Computed values

HSE06 gives a configurationally random alloy of MgW₀.₂₅Mo₀.₇₅O₄ (space group P2/c) a calculated energy gap including spin-orbit interaction of 4.07 eV, a calculated smallest valence-to-conduction band separation at the same k-point of 4.07 eV and a calculated band gap bowing parameter of 0.66 eV.
HSE06 predicts that a configurationally random alloy of Ag₀.₅Cu₁.₅ZnSiS₄ (space group Pc) has a calculated energy gap including spin-orbit interaction of 2.97 eV and a calculated band gap bowing parameter of 0.42 eV.
r2SCAN+rVV10 gives Ti2TeSe3 (space group C2/m) a calculated energy gap including spin-orbit interaction of 0.00 eV.
HSE06 gives a configurationally random alloy of WS₁.₈₇₉Te₀.₁₂₁ (space group R3m) a calculated energy gap including spin-orbit interaction of 1.48 eV, a smallest direct gap among the calculated k-points of 2.22 eV and a calculated band gap bowing parameter of -0.22 eV.
HSE06 gives a random alloy of Sc0.375Y0.625VO4 (space group I41/amd) a calculated energy gap including spin-orbit interaction of 4.33 eV and a calculated band gap bowing parameter of 0.14 eV.
HSE06 gives a random alloy of Bi2O2.25S0.75 (space group P21/c) (remark: The cell didn't keep the structure that is given, since its atoms moved up to 1.2 Å from their sites, so its values are those of a distorted form) a calculated energy gap including spin-orbit interaction of 2.04 eV.
HSE06 predicts that a configurationally random alloy of LuV₀.₇₅P₀.₂₅O₄ (space group I4₁/amd) has a calculated energy gap including spin-orbit interaction of 4.61 eV and a calculated band gap bowing parameter of 4.02 eV.
HSE06 gives a configurationally random alloy of Si₂.₂₂₂Te₀.₇₇₈N₄ (space group P1) (remark: The cell didn't keep the structure that is given, since its atoms moved up to 2.0 Å from their sites and the atoms of one kind of site moved 0.86 Å together, so its values are those of a distorted form) a calculated energy gap including spin-orbit interaction of 1.85 eV.
HSE06 gives a configurationally random alloy of NbV₀.₅P₀.₅O₅ (space group Pnma) a calculated energy gap including spin-orbit interaction of 3.63 eV, a calculated smallest valence-to-conduction band separation at the same k-point of 3.65 eV and a calculated band gap bowing parameter of -0.49 eV.
HSE06 predicts that a random alloy of Cu2ZnGeTe3.75S0.25 (space group I-4) has a calculated energy gap including spin-orbit interaction of 0.51 eV, a calculated smallest valence-to-conduction band separation at the same k-point of 0.78 eV, a calculated band gap bowing parameter of 0.73 eV and a bowing parameter with spin-orbit coupling of -0.23 eV.
HSE06 predicts that a configurationally random alloy of CuAlTeSe (space group I4̄2d) has a calculated energy gap including spin-orbit interaction of 1.98 eV and a calculated band gap bowing parameter of 0.96 eV.
HSE06 gives a configurationally random alloy of Mg₀.₁Zn₀.₉SiAs₂ (space group I4̄2d) a calculated energy gap including spin-orbit interaction of 1.72 eV and a calculated band gap bowing parameter of -0.09 eV.